Simulation summary

formula; case; method; remark; energy relative to 0.875 rock-salt MgO + 0.125 wurtzite ZnO [meV per formula unit]
Zn-doped rock-salt MgO (2 Zn replacing Mg in 16 formula units); one quasi-random cell, stress-free; DFT (PBEsol); not checked against measurements; 22.9